{"formula": "AlN", "case": "Ca on the Al site, charge +1, spin 1, about Cs symmetry, nucleus: Al with 4 N at 1.87 to 1.90 Å, 4.54 Å from the atom with the most spin, mean of 2 alike", "xc": "r2SCAN on HSE06 geometries", "remark": "the isotropic part lacks core polarization", "a_iso(²⁷Al) [MHz]": 1.31, "²⁷Al anisotropic hyperfine constant b (A∥ = a + 2b) [MHz]": 0.85}